Calculated properties

When Na on Zn's site at the threading mixed (a+c) dislocation in zinc(II) oxide (ZnO) (space group P6$_{3}$mc) (b = (1/3)⟨11-23⟩, u = [0001], gliding on (1$\bar{1}$00), lowest-energy core of those found, linear defect density 1/(10.4 Å)) is calculated with r²SCAN (remark: not checked against measurements), the transition level above the bulk valence band (0/-1, at the core) is 0.30 eV. We ran r²SCAN on Se on Si's site at the 90° Shockley partial in Si (space group Fd-3m) (Burgers vector 1/6⟨112⟩, line along ⟨110⟩, glide plane (111), core structure: glide set, with the single-period reconstruction, one defect per 15.4 Å of line) (remark: not checked against measurements) and found that its transition level above the bulk valence band (+1/0, at the core) is 0.19 eV, its transition level above the bulk valence band (+2/+1, in the bulk) is 0.23 eV and its transition level above the bulk valence band (+1/0, in the bulk) is 0.58 eV.